DFT results

Within M11, Ca<sub>2</sub>BiTaO<sub>6</sub> (No. 148) is found to have a calculated smallest valence-to-conduction band gap at the same k-point of 8.589 eV. ThSF<sub>2</sub> (No. 59) was studied in HSE06, where its calculated smallest valence-to-conduction band gap at the same k-point equals 3.993 eV. Sc<sub>2</sub>InN<sub>3</sub> (No. 139) (at a pressure of 5 GPa) was studied in mTASK, where its calculated smallest valence-to-conduction band gap at the same k-point equals 1.555 eV. Within PBEsol, ordered In<sub>0.5</sub>Al<sub>0.5</sub>N (No. 156) (-1.6% [1-100] uniaxial strain) is found to have a calculated smallest valence-to-conduction band gap at the same k-point of 0.857 eV. Experiment gives In0.5Al0.5N (alloy, wurtzite, P63mc) an optical gap of 2.56 eV (film, sputtered on sapphire, degenerate n-type 10^20-10^21 cm-3, Burstein-Moss shifted).